Simulation summary

| compound | symmetry | case | functional | density of states within about 0.2 eV of the Fermi level [states/eV per atom] |
|---|---|---|---|---|
| InLa₂Ge | Amm2 | (0 1 0) surface, 13.9 Å film | HISS | 0.772 |
| Pd₂SrGe₂ | I4/mmm | - | DFT-PBEsol | 0.548 |
| Ti₂ScN₃ | Immm | (0 1 0) surface, 4.3 Å film | DFT-r2SCAN | 0.506 |
| Pb₂AlHf₅ | I4/mcm | (1 0 1) surface, 7.4 Å film | HSE03 | 0.583 |